Computed values

According to HSE06-D3(BJ)//r2SCAN+rVV10, the reaction O-H* + Sn(NMe2)4 → O-Sn(NMe2)3* + HNMe2 (first ligand exchange) on hydroxylated (-111) surface of monoclinic HfO2, bearing 2.3 terminal and 2.3 bridging OH groups per square nanometre (surface supercell of 1.31 nm²) (remark: r2SCAN+rVV10 missed its lab check on barriers; the path ends above the lowest product, and the step's own rise may be far lower) has a max(Ej − Ei) over all states i and later states j of the reaction path, including the desorbed state of 0.65 eV.

According to rev-vdW-DF2//r2SCAN+rVV10, the reaction O-H* + SiH3(NiPr2) → O-SiH3* + HNiPr2 (first ligand exchange) on hydroxylated wz-ZnO ((10-10)) with surface densities of 3.0 terminal OH, 3.0 bridging OH and 3.0 H2O per nm² (surface supercell of 1.34 nm²) (remark: r2SCAN+rVV10 missed its lab check on barriers; a higher saddle may lie on the way; a lower path may exist; the path ends above the lowest product, and the step's own rise may be far lower; the saddle covers only a later part of the step; the saddle may be that of another motion) has a max(Ej − Ei) over all states i and later states j of the reaction path, including the desorbed state of 0.77 eV.

At the r2SCAN+rVV10 on rescaled rev-vdW-DF2 geometries level, outdiffusion of sulfur at the PtSi(011) surface with Si termination (cell convention b < a < c, S, 1.3 nm⁻², most stable site with depth d ≤ 2.37 Å → most stable site on the surface) (remark: not checked against measurements; a host atom moved far off its site; metastable, as a structure with a displaced host atom lies lower; the saddle leads to a state with a displaced host atom) shows a ZPE-uncorrected overall barrier of 0.08 eV.

According to rev-vdW-DF2, outward migration of oxygen at the Al/Co-terminated (110) surface of CoAl (adsorbate density 4.4 O nm⁻² (3/cell), subsurface-to-surface path of the weakest-bound atom between its lowest-energy sites, initial depth up to 2.15 Å, remaining adsorbates on the surface) (remark: not checked against measurements; a lower route may have been missed; the saddle leads to a state with another adatom moved) has a ZPE-uncorrected overall barrier of 0.55 eV, a zero-point energy correction to the barrier of -0.01 eV and a pre-exp. factor (300 °C) of 5.2e+12 s⁻¹.

According to BEEF-vdW on rescaled rev-vdW-DF2 geometries, nitrogen in-diffusion at the Si/Ti-terminated C54-TiSi2(131) surface (axes a < b < c, the most weakly bound atom of an adsorbed layer of 9.5 N atoms/nm² (7 per cell), with the others left on the surface, from its most stable site on the surface to that up to 2.15 Å deep) (remark: not checked against measurements; the layer reconstructs the surface, and other reconstructions may be lower; a lower route may have been missed) has a ZPE-uncorrected overall barrier of 1.83 eV.

At the rev-vdW-DF2 level, inward diffusion of N at the Si-terminated TaSi2(10-12) surface (the most weakly bound atom of an adsorbed layer of 4.9 N atoms/nm² (5 per cell), with the others left on the surface, from its most stable site on the surface to that up to 2.15 Å deep) (remark: not checked against measurements) shows a ZPE-uncorrected overall barrier of 0.96 eV, a zero-point energy correction to the barrier of -0.02 eV and a pre-exp. factor (300 °C) of 8.8e+12 s⁻¹.

According to ωB97M-V//r2SCAN+rVV10, the etch step *Al + *OH + HF(g) + HF(g) → *Al-F + HF(g) + H2O(g) (HF turning OH into H2O, with a second HF as the proton's relay) on hydroxyl-terminated α-Al2O3(0001) with 15.3 bridging OH groups per nm² (cell area 1.37 nm²) (remark: not checked against measurements; a barrierless path may exist; a better way to the gas may need less; a higher saddle may lie on the way; a lower path may exist; a surface atom is also pulled from its site; the saddle covers only a later part of the step) has a largest cumulative energy rise from any state to a later one on the reaction and desorption pathway of 3.29 eV.

At the r2SCAN+rVV10 level, the etch step (*O)SiF3 + HCl(g) + NH3(g) → *OH + NH3(g) + SiClF3(g) (HCl breaking the last Si-O back bond, with NH3 as the proton's relay; once the site has reacted with 2 HF) on hydroxylated α-cristobalite SiO2(101) (4.9 OH/nm², single silanols) (in-plane cell area of 1.63 nm²) (remark: this method missed its lab check on barriers; a better way to the gas may need less; a higher saddle may lie on the way; a proton is already shared or passed in the adsorbed state; the saddle covers only a later part of the step) shows a max(E_later − E_earlier) over all pairs of states on the reaction pathway, desorption included of 2.61 eV.

At the ωB97M-V//r2SCAN+rVV10 level, the ligand transfer F* + CCl4 → Cl* + CFCl3, which hands Cl to a top Hf atom (originally bonded to 6 F) on HfF4(100) surface (cell area 1.52 nm²) (remark: r2SCAN+rVV10 missed its lab check on barriers; a more strongly bound state lies off this path) shows a largest cumulative energy rise from any state to a later one on the reaction and desorption pathway of 0.51 eV.

At the RPBE//r2SCAN+rVV10 level, the reaction N-H* + Sb(NMe2)3 → N-Sb(NMe2)2* + HNMe2 (first ligand exchange) on β-Si3N4(0001) substrate with reactive-site densities of 6.0 NH2/nm² and 6.0 NH/nm² (surface supercell of 1.50 nm²) (remark: r2SCAN+rVV10 missed its lab check on barriers; includes a rearrangement after desorption) shows a max(Ej − Ei) over all states i and later states j of the reaction path, including the desorbed state of 1.58 eV.

According to rev-vdW-DF2, fluorine diffusion from below toward the Cu(100) surface (θ = 1.7 F atoms nm⁻², segregation from the preferred site 2.15–4.3 Å deep to the preferred surface site) (remark: not checked against measurements; a lower route may have been missed; the saddle leads to a state with a displaced host atom) has a ZPE-uncorrected overall barrier of 0.03 eV, a zero-point energy correction to the barrier of -0.02 eV and a pre-exp. factor (300 °C) of 8.2e+12 s⁻¹.

At the rev-vdW-DF2 level, H penetration into Pt(111) (adsorbed hydrogen at 10.6 atoms per nm² (5 per cell), only the most loosely bound atom leaving the adlayer, from its most favorable surface site to its most favorable site at most 2.15 Å below the surface) (remark: not checked against measurements) shows a ZPE-uncorrected overall barrier of 0.87 eV, a zero-point energy correction to the barrier of -0.06 eV and a pre-exp. factor (300 °C) of 6.7e+12 s⁻¹.

At the RPBE on rescaled rev-vdW-DF2 geometries level, inward diffusion of O at the stepped Ir(211) surface (the most weakly bound atom of an adsorbed layer of 5.5 O atoms/nm² (4 per cell), with the others left on the surface, from its most stable site on the surface to that up to 2.15 Å deep) (remark: not checked against measurements; the highest saddle may be that of a move along the surface; the saddle leads to a state with a displaced host atom) shows a ZPE-uncorrected overall barrier of 2.25 eV.

According to r2SCAN+rVV10, the ligand transfer F* + AlCl(CH3)2 → CH3* + AlFCl(CH3), which hands CH3 to a top In atom (originally bonded to 3 O and 3 F; already with 2 CH3 in place of as many F; already 2.7 Å from its original site) on In2O3(111) (bixbyite, Ia-3, fluorinated surface, 3.4 F/nm²) (cell area 1.78 nm²) (remark: this method missed its lab check on barriers; other bonds change too; the barrier may be largely the molecule's release from another site; the reagent may bind far more strongly at the surface's O) has a largest cumulative energy rise from any state to a later one on the reaction and desorption pathway of 2.47 eV.

According to BEEF-vdW on rescaled rev-vdW-DF2 geometries, inward diffusion of B at the stepped Rh(211) surface (1.4 B atoms/nm², from its most stable site up to 2.15 Å deep to that 2.15 to 4.3 Å deep) (remark: not checked against measurements) has a ZPE-uncorrected overall barrier of 2.11 eV.

At the rev-vdW-DF2 level, inward diffusion of O at the Ru(10-10) surface (the most weakly bound atom of an adsorbed layer of 4.3 O atoms/nm² (3 per cell), with the others left on the surface, from its most stable site on the surface to that up to 2.15 Å deep) (remark: not checked against measurements; the saddle leads to a state with another adatom moved) shows a ZPE-uncorrected overall barrier of 3.34 eV.